DFT results

[PBEsol] Al2PAs (P1), S replacing As (site 4 of 4), site fraction 1/8 (remark: doubtful: it relaxed to a cell whose proportions differ from the given one's by over 8%): energy of substitution = 0.05 eV
[r2SCAN] 6H-SiC, Sn replacing C (site 3 of 3), site fraction 1/24 (remark: doubtful: the cell, or its vacuum, may be too small for this result): energy of substitution = 9.00 eV
[SG4] Sc4Sb3Se (Cmmm), Sn replacing Sb (site 1 of 2), site fraction 1/12 (remark: doubtful: it includes the strain energy of another functional's geometry): energy of substitution = 0.79 eV
[r2SCAN] In5GaP4As2 (P-4m2), Ge replacing P (next to 4 In), site fraction 1/8: energy of substitution = 1.55 eV
[r2SCAN+rVV10] HfPdCu (P4/nmm), Ni replacing Pd, site fraction 1/8: energy of substitution = 0.70 eV
[HSE06] SrMg6Sn2 (P4/mmm), Sb replacing Sn, site fraction 1/8: energy of substitution = -0.45 eV
[PBEsol] Pt2B (P6_3/mmc), Mg replacing Pt, site fraction 1/16: energy of substitution = -1.16 eV
[HSE06] Cr2B (I4/mcm), Mn replacing Cr, site fraction 1/16: energy of substitution = 0.89 eV
[HSE06] Ca3LaPd4 (P4/mmm), Y replacing Ca (next to 6 Ca and 8 Pd), site fraction 1/12: energy of substitution = -0.71 eV
[HSE06] HgZn4SSe4 (R3m), As replacing Se (site 1 of 4), site fraction 1/12 (remark: doubtful: it includes the strain energy of another functional's geometry): energy of substitution = 2.34 eV
[PBEsol] cubic GaAs, Ir replacing Ga, site fraction 1/16 (remark: doubtful): energy of substitution = 2.18 eV
[PET-OMat-S (machine-learned potential)] Fe13Ge3 (Pm-3m), Li replacing Ge, site fraction 1/6: energy of substitution = 1.28 eV
[r2SCAN] WMoS3Se (Pmc2_1), Br replacing S (site 3 of 3), site fraction 1/12 (remark: doubtful: it includes the strain energy of another functional's geometry): energy of substitution = 1.64 eV
[r2SCAN+SOC] Ti4MoC5 (R-3m), W substituting for Ti (site 1 of 2), 1 in 16: energy of substitution = 1.51 eV
[PBEsol] Ge5Si3 (P-4m2), P substituting for Ge (site 3 of 3), 1 in 20: energy of substitution = 0.42 eV
[PBEsol] CaLaBi6 (P4/mmm), Si replacing Bi (next to 8 Bi and 4 Ca), site fraction 1/24 (remark: doubtful): energy of substitution = 1.08 eV
[r2SCAN+D3(BJ)-ATM] M-type LuTaO4 (C2/c), Pd substituting for Lu, 1 in 4: energy of substitution = 10.86 eV
[r2SCAN+SOC] Rh6BSn4 (P63/mmc), P substituting for B, 1 in 4 (remark: doubtful: it includes the strain energy of another functional's geometry): energy of substitution = 0.33 eV
[r2SCAN+rVV10] beta-As2Te3 (R-3m), Ir replacing Te (6-fold site), site fraction 1/21 (remark: doubtful: it includes the strain energy of another functional's geometry): energy of substitution = 1.06 eV
[HSE06] HfTaN2 (P-3m1), Sn replacing Hf, site fraction 1/9: energy of substitution = 4.12 eV
[r2SCAN+D3(BJ)] CaLaAl2Si2 (P-3m1), Na replacing Ca, site fraction 1/4: energy of substitution = 1.61 eV
[BLYP] YRu2Ga2B (P4/mmm), Pt replacing Ru, site fraction 1/8 (remark: doubtful: it includes the strain energy of another functional's geometry): energy of substitution = 0.05 eV
[r2SCAN] CdHgSSe (P3m1), Te replacing S (next to 4 Cd), site fraction 1/9: energy of substitution = 0.59 eV
[r2SCAN+SOC] NiAs-type TiS, Sn replacing Ti, site fraction 1/18: energy of substitution = 5.02 eV
[HSE06] chalcopyrite AgAlSe2, Pb replacing Al, site fraction 1/10 (remark: doubtful: it includes the strain energy of another functional's geometry): energy of substitution = 2.50 eV
[PBEsol] A15 Mo3Al (Pm-3n), Nb replacing Al, site fraction 1/8: energy of substitution = 1.59 eV
[r2SCAN] NbTe4 (C2/c), Ba replacing Nb, site fraction 1/6 (remark: doubtful: it includes the strain energy of another functional's geometry): energy of substitution = -0.60 eV
[HSE06] Sc2PbHfO6 (R3), Cd replacing Sc (site 2 of 2), site fraction 1/8 (remark: doubtful: it includes the strain energy of another functional's geometry): energy of substitution = 7.90 eV
[PBEsol] BiSb3Se6 (P2_1/m), Cl replacing Se (site 4 of 6), site fraction 1/24 (remark: doubtful): energy of substitution = -0.38 eV
[HSE06] Tl3TiOF5 (P1), Zr substituting for Ti, 1 in 4: energy of substitution = -0.94 eV
[HSE06] B-Ta2O5, Au replacing Ta, site fraction 1/12 (remark: doubtful: it includes the strain energy of another functional's geometry): energy of substitution = 13.07 eV
[PBEsol] Cs4RhO4 (I4/m), F replacing O, site fraction 1/16 (remark: not the ground state): energy of substitution = -2.17 eV